Computed values

Compound, Case, Theory, Remark, Stable charge with the Fermi level at the VBM of 4H-SiC [e], Stable charge with the Fermi level at the CBM of 4H-SiC [e]
V_Si near the interface of SiO2 on the polar faces of 4H-SiC, "0.7 Å inside 4H-SiC from interface 1, SiO2/4H-SiC on the (0001) Si face", HSE06 hybrid DFT, one site in one model; shallow levels aren't counted; the defect moves or rebonds away from this site; includes a wider rearrangement of the stack, 2, -3
C dangling bond (backed by three Si) with added OH near the interface of Al2O3 on 4H-SiC(0001), "1.1 Å inside 4H-SiC from interface 2, Al2O3/4H-SiC on the (000-1) C face", TASK, one site in one model; shallow levels aren't counted; a lower structure may be missing; the passivant also bonds to other atoms; the passivant doesn't stay bonded at the defect; the defect moves or rebonds away from this site; its depth differs with its charge, 1, 0.00